scalar-relativistic r2SCAN predicts that a neutral S atom interacting with a neutral Se atom in vacuum (lowest-lying electronic state obtained) has a highest occupied orbital eigenvalue εH at 0.5 Å of -2.75 eV, a highest occupied orbital eigenvalue εH at 0.6 Å of -3.59 eV, a highest occupied orbital eigenvalue εH at 0.7 Å of -3.30 eV, a highest occupied orbital eigenvalue εH at 0.8 Å of -3.29 eV, a highest occupied orbital eigenvalue εH at 0.9 Å of -3.33 eV and a highest occupied orbital eigenvalue εH at 1 Å of -3.40 eV.
scalar-relativistic r2SCAN predicts that an isolated pair of neutral Sr and Ba atoms (lowest electronic state found) has a highest occupied orbital eigenvalue εH at 0.35 Å of -3.90 eV, a highest occupied orbital eigenvalue εH at 0.4 Å of -4.33 eV, a highest occupied orbital eigenvalue εH at 0.45 Å of -4.20 eV, a highest occupied orbital eigenvalue εH at 0.5 Å of -4.73 eV, a highest occupied orbital eigenvalue εH at 0.6 Å of -3.89 eV and a highest occupied orbital eigenvalue εH at 0.7 Å of -2.73 eV.
scalar-relativistic r2SCAN predicts that a neutral Nb atom interacting with a neutral Ir atom in vacuum (lowest-lying electronic state obtained) has a highest occupied orbital eigenvalue εH at 0.8 Å of -4.39 eV, a highest occupied orbital eigenvalue εH at 0.9 Å of -4.15 eV, a highest occupied orbital eigenvalue εH at 1 Å of -4.05 eV, a highest occupied orbital eigenvalue εH at 1.1 Å of -3.98 eV, a highest occupied orbital eigenvalue εH at 1.2 Å of -3.83 eV and a highest occupied orbital eigenvalue εH at 1.3 Å of -3.36 eV.
scalar-relativistic r2SCAN gives a neutral Ar atom interacting with a neutral Sc atom in vacuum (lowest-lying electronic state obtained) a highest occupied orbital eigenvalue εH at 1.1 Å of -3.40 eV, a highest occupied orbital eigenvalue εH at 1.2 Å of -2.69 eV, a highest occupied orbital eigenvalue εH at 1.3 Å of -2.32 eV, a highest occupied orbital eigenvalue εH at 1.4 Å of -2.24 eV, a highest occupied orbital eigenvalue εH at 1.5 Å of -2.31 eV and a highest occupied orbital eigenvalue εH at 1.6 Å of -2.45 eV.
scalar-relativistic r2SCAN predicts that an isolated pair of neutral Os and Pb atoms (lowest electronic state found) has a highest occupied orbital eigenvalue εH at 0.45 Å of -3.66 eV, a highest occupied orbital eigenvalue εH at 0.5 Å of -2.29 eV, a highest occupied orbital eigenvalue εH at 0.6 Å of -5.06 eV, a highest occupied orbital eigenvalue εH at 0.7 Å of -5.36 eV, a highest occupied orbital eigenvalue εH at 0.8 Å of -5.47 eV and a highest occupied orbital eigenvalue εH at 0.9 Å of -5.68 eV.
scalar-relativistic r2SCAN predicts that an isolated pair of neutral He and Ca atoms (lowest electronic state found) has a highest occupied orbital eigenvalue εH at 0.05 Å of -2.92 eV, a highest occupied orbital eigenvalue εH at 0.07 Å of -2.88 eV, a highest occupied orbital eigenvalue εH at 0.1 Å of -2.76 eV, a highest occupied orbital eigenvalue εH at 0.125 Å of -3.10 eV, a highest occupied orbital eigenvalue εH at 0.15 Å of -2.72 eV and a highest occupied orbital eigenvalue εH at 0.2 Å of -2.47 eV.
scalar-relativistic r2SCAN predicts that a neutral Ti atom interacting with a neutral Ga atom in vacuum (lowest-lying electronic state obtained) has a highest occupied orbital eigenvalue εH at 0.6 Å of -2.60 eV, a highest occupied orbital eigenvalue εH at 0.7 Å of -3.08 eV, a highest occupied orbital eigenvalue εH at 0.8 Å of -3.02 eV, a highest occupied orbital eigenvalue εH at 0.9 Å of -3.24 eV, a highest occupied orbital eigenvalue εH at 1 Å of -3.25 eV and a highest occupied orbital eigenvalue εH at 1.1 Å of -3.78 eV.
scalar-relativistic r2SCAN predicts that a neutral Xe atom interacting with a neutral Ta atom in vacuum (lowest-lying electronic state obtained) has a highest occupied orbital eigenvalue εH at 0.4 Å of -4.64 eV, a highest occupied orbital eigenvalue εH at 0.45 Å of -4.71 eV, a highest occupied orbital eigenvalue εH at 0.5 Å of -5.37 eV, a highest occupied orbital eigenvalue εH at 0.6 Å of -4.71 eV, a highest occupied orbital eigenvalue εH at 0.7 Å of -2.49 eV and a highest occupied orbital eigenvalue εH at 0.8 Å of -2.91 eV.
scalar-relativistic r2SCAN predicts that an isolated pair of neutral C and V atoms (lowest electronic state found) has a highest occupied orbital eigenvalue εH at 1.4 Å of -3.78 eV.
scalar-relativistic r2SCAN gives a neutral Sr atom interacting with a neutral Hg atom in vacuum (lowest-lying electronic state obtained) a highest occupied orbital eigenvalue εH at 0.8 Å of -3.66 eV, a highest occupied orbital eigenvalue εH at 0.9 Å of -3.51 eV, a highest occupied orbital eigenvalue εH at 1 Å of -3.49 eV, a highest occupied orbital eigenvalue εH at 1.1 Å of -3.48 eV, a highest occupied orbital eigenvalue εH at 1.2 Å of -3.44 eV and a highest occupied orbital eigenvalue εH at 1.3 Å of -3.34 eV.
scalar-relativistic r2SCAN gives a neutral Se atom interacting with a neutral Cs atom in vacuum (lowest-lying electronic state obtained) a highest occupied orbital eigenvalue εH at 1.3 Å of -2.39 eV, a highest occupied orbital eigenvalue εH at 1.4 Å of -2.37 eV, a highest occupied orbital eigenvalue εH at 1.5 Å of -2.33 eV, a highest occupied orbital eigenvalue εH at 1.6 Å of -2.28 eV, a highest occupied orbital eigenvalue εH at 1.8 Å of -2.29 eV and a highest occupied orbital eigenvalue εH at 2 Å of -3.09 eV.
scalar-relativistic r2SCAN gives the isolated neutral Y–Y diatomic system (lowest-lying electronic state obtained) a highest occupied orbital eigenvalue εH at 0.3 Å of -4.38 eV, a highest occupied orbital eigenvalue εH at 0.35 Å of -4.39 eV, a highest occupied orbital eigenvalue εH at 0.4 Å of -4.64 eV, a highest occupied orbital eigenvalue εH at 0.45 Å of -5.47 eV, a highest occupied orbital eigenvalue εH at 0.5 Å of -4.53 eV and a highest occupied orbital eigenvalue εH at 0.6 Å of -4.51 eV.
scalar-relativistic r2SCAN gives a neutral K atom interacting with a neutral Ni atom in vacuum (lowest-lying electronic state obtained) a highest occupied orbital eigenvalue εH at 1.8 Å of -3.27 eV, a highest occupied orbital eigenvalue εH at 2 Å of -3.03 eV and a highest occupied orbital eigenvalue εH at 2.2 Å of -3.20 eV.
scalar-relativistic r2SCAN predicts that a neutral Cl atom interacting with a neutral Mo atom in vacuum (lowest-lying electronic state obtained) has a highest occupied orbital eigenvalue εH at 1.2 Å of -3.98 eV, a highest occupied orbital eigenvalue εH at 1.3 Å of -3.90 eV, a highest occupied orbital eigenvalue εH at 1.4 Å of -3.96 eV, a highest occupied orbital eigenvalue εH at 1.5 Å of -3.94 eV, a highest occupied orbital eigenvalue εH at 1.6 Å of -3.99 eV and a highest occupied orbital eigenvalue εH at 1.8 Å of -4.29 eV.
scalar-relativistic r2SCAN predicts that a neutral Zn atom interacting with a neutral Cd atom in vacuum (lowest-lying electronic state obtained) has a highest occupied orbital eigenvalue εH at 1.4 Å of -3.96 eV, a highest occupied orbital eigenvalue εH at 1.5 Å of -4.13 eV, a highest occupied orbital eigenvalue εH at 1.6 Å of -4.20 eV, a highest occupied orbital eigenvalue εH at 1.8 Å of -4.34 eV, a highest occupied orbital eigenvalue εH at 2 Å of -4.47 eV and a highest occupied orbital eigenvalue εH at 2.2 Å of -4.61 eV.
scalar-relativistic r2SCAN predicts that a neutral Ar atom interacting with a neutral V atom in vacuum (lowest-lying electronic state obtained) has a highest occupied orbital eigenvalue εH at 0.2 Å of -6.13 eV, a highest occupied orbital eigenvalue εH at 0.25 Å of -4.72 eV, a highest occupied orbital eigenvalue εH at 0.3 Å of -3.88 eV, a highest occupied orbital eigenvalue εH at 0.35 Å of -4.26 eV, a highest occupied orbital eigenvalue εH at 0.4 Å of -4.05 eV and a highest occupied orbital eigenvalue εH at 0.45 Å of -4.25 eV.
scalar-relativistic r2SCAN gives a neutral B atom interacting with a neutral Mo atom in vacuum (lowest-lying electronic state obtained) a highest occupied orbital eigenvalue εH at 0.9 Å of -3.21 eV, a highest occupied orbital eigenvalue εH at 1 Å of -4.22 eV, a highest occupied orbital eigenvalue εH at 1.1 Å of -4.45 eV, a highest occupied orbital eigenvalue εH at 1.2 Å of -4.42 eV, a highest occupied orbital eigenvalue εH at 1.3 Å of -4.61 eV and a highest occupied orbital eigenvalue εH at 1.4 Å of -4.60 eV.
scalar-relativistic r2SCAN gives an isolated pair of neutral Sc and La atoms (lowest electronic state found) a highest occupied orbital eigenvalue εH at 0.3 Å of -5.23 eV, a highest occupied orbital eigenvalue εH at 0.35 Å of -3.65 eV, a highest occupied orbital eigenvalue εH at 0.4 Å of -4.52 eV, a highest occupied orbital eigenvalue εH at 0.45 Å of -3.71 eV, a highest occupied orbital eigenvalue εH at 0.5 Å of -2.29 eV and a highest occupied orbital eigenvalue εH at 0.6 Å of -3.28 eV.
scalar-relativistic r2SCAN predicts that a neutral O atom interacting with a neutral Cu atom in vacuum (lowest-lying electronic state obtained) has a highest occupied orbital eigenvalue εH at 1.5 Å of -5.73 eV.
scalar-relativistic r2SCAN gives an isolated pair of neutral C and Rb atoms (lowest electronic state found) a highest occupied orbital eigenvalue εH at 0.125 Å of -3.83 eV, a highest occupied orbital eigenvalue εH at 0.15 Å of -3.78 eV, a highest occupied orbital eigenvalue εH at 0.2 Å of -3.71 eV, a highest occupied orbital eigenvalue εH at 0.25 Å of -3.65 eV, a highest occupied orbital eigenvalue εH at 0.3 Å of -3.42 eV and a highest occupied orbital eigenvalue εH at 0.35 Å of -3.67 eV.
scalar-relativistic r2SCAN predicts that a neutral W atom interacting with a neutral Hg atom in vacuum (lowest-lying electronic state obtained) has a highest occupied orbital eigenvalue εH at 2.8 Å of -4.32 eV.
scalar-relativistic r2SCAN predicts that a neutral O atom interacting with a neutral Ga atom in vacuum (lowest-lying electronic state obtained) has a highest occupied orbital eigenvalue εH at 1.5 Å of -7.07 eV.
scalar-relativistic r2SCAN gives a neutral Li atom interacting with a neutral Pt atom in vacuum (lowest-lying electronic state obtained) a highest occupied orbital eigenvalue εH at 1.5 Å of -5.02 eV, a highest occupied orbital eigenvalue εH at 1.6 Å of -5.30 eV and a highest occupied orbital eigenvalue εH at 1.8 Å of -5.08 eV.
scalar-relativistic r2SCAN predicts that a neutral Fe atom interacting with a neutral Ba atom in vacuum (lowest-lying electronic state obtained) has a highest occupied orbital eigenvalue εH at 0.7 Å of -2.15 eV, a highest occupied orbital eigenvalue εH at 0.8 Å of -3.60 eV, a highest occupied orbital eigenvalue εH at 0.9 Å of -3.92 eV, a highest occupied orbital eigenvalue εH at 1 Å of -3.89 eV, a highest occupied orbital eigenvalue εH at 1.1 Å of -4.40 eV and a highest occupied orbital eigenvalue εH at 1.2 Å of -4.56 eV.